Computed values

Formula  Symmetry  Case  Functional  Remark  Result
protonolysis reaction TaClI4(g) + HCl(g) → TaCl2I3(g) + HI(g)  -  -  ωB97X-D3(BJ)  -  Ta–I interatomic distance for the bond that reacts in the first reactant 2.61 Å; Mayer bond order of the reacting Ta-I bond in the first reactant 1.26; Ta Hirshfeld charge (first reactant) 0.38 e; length of the reacting H–Cl bond in the second reactant 1.28 Å; MBO(H–Cl) for the reacting bond in the second reactant 0.99
gaseous In(allyl)  -  name: (allyl)indium  binary-encounter-Bethe (BEB) theory on G0W0 levels//ωB97X-D3(BJ)  this method missed its lab check; a structure keeps a stray imaginary mode  maximum total electron ionization cross section σ_max 13.4 Å²
F-terminated Si(100)-(2×1) (one F per dimer atom)  -  surface F atom (bonded to Zr of the adsorbate; 0.5 Å above the adsorbate-free surface's top heavy atom) beside reacted ZrCp(NMe2)3 (split into C9H17FN2Zr (with F from the slab, on F) and C2H6N (on Si)), at a coverage of 0.85/nm²  HSE06 ΔSCF on r²SCAN+rVV10 geometries  its lab check passed, but had no case like this; other products may be lower  binding energy Eb of the fluorine 1s level with respect to the vacuum level of the surface without adsorbates (calibrated to one measured line) 689.54 eV
Al7GaN8  Cm, monoclinic  Ag incorporated on the Al sublattice, ordered alloy, Wyckoff position 2a, coordinated by 4 N at an average distance of 1.90 Å  DD-RSH-CAM  less sure for a partly filled d or f shell  E(+1/0) - E_VBM 1.53 eV; donor ionization energy (+1/0) 4.46 eV; acceptor ionization energy (0/-1) 2.17 eV; E_CBM - E(0/-1) 3.82 eV; E(-1/-2) - E_VBM 2.88 eV; E_CBM - E(-1/-2) 3.11 eV
tetragonal lead titanium oxide  P4mm, tetragonal  Rh incorporated on the Pb sublattice  r²SCAN with HSE06 band edges  less sure for a partly filled d or f shell; a charge may not be stable; the host's gap is unsure  E(+2/+1) - E_VBM 0.20 eV; E_CBM - E(+2/+1) 2.86 eV; E(+1/0) - E_VBM 1.03 eV; donor ionization energy (+1/0) 2.02 eV; acceptor ionization energy (0/-1) 1.22 eV; E_CBM - E(0/-1) 1.84 eV
nickel disilicide (NiSi2)  Fm-3m, cubic  random substitution of silicon by chlorine, concentration 18% on the silicon sublattice, 12.1 per 100 sites overall  LDA on PBEsol geometries  the lattice partly rebuilt itself on relaxing; a cell changed shape, which a film might not allow  g(EF), electronic density of states per atom at the Fermi level 0.31 states/(eV atom)
Al3GaP4  P-43m, cubic  Ru incorporated on the Al sublattice, alloy with an ordered atomic arrangement  HSE06  -  zero-phonon line for electron capture in charge state +1 1.26 eV; relaxation energy for electron capture in charge state +1 0.22 eV; average phonon energy for electron capture in charge state +1 37 meV; HR factor S, lower limit (e⁻ capture, charge state +1) 6.0; classical CC-diagram barrier to nonradiative electron trapping by a defect of charge +1 1.20 eV; Eem (radiative e⁻ capture, initial charge +1) 1.04 eV
the reaction Ru(tmm)(CO)3* → Ru(CO)3* + tmm* on Ru(10-15) precovered with 2.4 tmm per nm²  -  1.69 nm² cell, tmm: trimethylenemethane  rev-vdW-DF2  the barrier may be far too high, as the path may not begin at the reactant's lowest pose  Ru-C separation at the saddle point for the dissociating bond 2.75 Å; ν‡ (magnitude of the imaginary frequency, fixed slab) 170 cm^-1; net charge on the adsorbate at the saddle point (Bader partitioning) -1.59 e; zero-point energy contribution to the forward activation barrier -0.13 eV
gallium zinc oxide (amorphous, 1 Ga per 1 Zn)  -  Zn atom (bonded to 4 O; 3.59 Å from the defect) at an O vacancy holding one H (charge +1; as H on metal; the missing O was bonded to 2 Ga and 1 Zn; nearest metals Ga at 1.8 Å, Zn at 2.0 Å, Ga at 3.1 Å, Ga at 3.5 Å and Zn at 3.6 Å)  HSE06 on r²SCAN geometries  such values missed their lab check; a learned potential made the glass  nuclear quadrupole coupling constant C_Q of ⁶⁷Zn 22.8 MHz
SiCN etching by aqueous HF2⁻ plus NH4⁺ (cluster Si(CH3)(OH)2-NHSiH3, Si-N bond broken)  -  extra explicit H2O: 3, etchant: 1 mol/L, preassociated, mechanism: associative  PBE0-D3(BJ)/SMD//B3LYP-D4  this method missed its lab check  G(reactant complex) − G(separated reactants) at 25 °C 22.6 kJ mol⁻¹; ΔG_TS1 relative to the sum of the isolated reactants (Si–F bond making, T = 25 °C) 61.0 kJ mol⁻¹; Gibbs free energy of the first intermediate (adduct) relative to the separated reactants at 25 °C 54.0 kJ mol⁻¹; Gibbs free energy change from the isolated reactants to the second transition state (hydrogen transfer) at 25 °C 56.7 kJ mol⁻¹; Gibbs free energy of the second intermediate (adduct) relative to the separated reactants at 25 °C 16.6 kJ mol⁻¹; G(product complex) − G(separated reactants) at 25 °C -30.5 kJ mol⁻¹
2H-WS2  P63/mmc  Mo on W's site next to interstitial H, 2H polytype, at the measured lattice, charge -1, Cs symmetry, local vibrational mode: the 3rd highest of 4, a bend or wag of H across its bond to S  r2SCAN  -  fractional contribution of the defect's hydrogen atom to the kinetic energy of the mode 0.97; fractional contribution to the kinetic energy of the mode from one sulfur atom located 1.45 Å from the defect hydrogen 0.02; tilt of the defect H atom's oscillation direction away from the c-axis 88 degrees
solid La(C11H21Si2)3 (C11H21Si2 has SMILES C[Si](C)(C)c1cc[c-]([Si](C)(C)C)c1)  -  hypothetical molecular crystal, P21/c, primitive cell containing 4 f.u., structure prototype: the Y analog  rev-vdW-DF2  this method missed its lab check on differences between like compounds; this functional's sublimation energies depend on the pseudopotentials  magnitude of the static lattice energy (vibrations neglected) 177.5 kJ mol⁻¹; ΔH_subl at 298 K (est., static energy less 2RT) 172.5 kJ mol⁻¹; cohesive energy of the crystal relative to unrelaxed molecules 188.1 kJ mol⁻¹; monomer relaxation energy E(optimized) − E(crystal geometry) -10.6 kJ mol⁻¹
amorphous In-Ga-Zn-O (In:Ga:Zn = 4:1:1)  -  O atom (bonded to 2 In and 1 Ga; to 3 In and 1 Ga without the defect; 3.41 Å from the defect) at an O vacancy (charge +2; the missing O was bonded to 3 In and 2 Zn; nearest metals In at 2.3 Å, Zn at 2.5 Å, In at 2.5 Å, Zn at 2.5 Å and In at 2.6 Å)  LAK on r²SCAN geometries  such values missed their lab check; a learned potential made the glass; includes a lasting rearrangement of the glass  ¹⁷O quadrupolar coupling constant C_Q -3.07 MHz
amorphous Ga-Zn oxide (Ga:Zn = 2:1)  -  O atom (bonded to 2 Ga and 1 Zn at 1.81 to 2.03 Å), defect-free, quenched sample 7  LAK on r²SCAN geometries  such values missed their lab check; a learned potential made the glass  ¹⁷O quadrupolar coupling constant C_Q -4.08 MHz
Hf in the Mo Σ17 (530)[001] symmetric tilt GB (bcc)  -  solute on the Mo site 3.0 Å away from the interface plane, boundary area of 0.87 nm² per solute atom  r2SCAN  this method missed its lab check  solute binding energy relative to a substitutional site in bulk Mo, negative if bound -0.18 eV
(10-14) NiCl2 with one additional NiCl2 unit  -  reaction Ni* + 2 Cl* + HBr(g) → NiClBr(g) + HCl(g) at the added Ni atom (originally bonded to 4 Cl), 1.44 nm² surface cell  HSE06-D3(BJ)//r²SCAN+rVV10  r2SCAN+rVV10 missed its lab check on which materials etch  overall ΔE per removed atom 1.32 eV